According to HSE06, Rb2PdI4 in P4/mmm, no. 123 has a calculated smallest direct band-gap energy E_g,dir of 2.09 eV.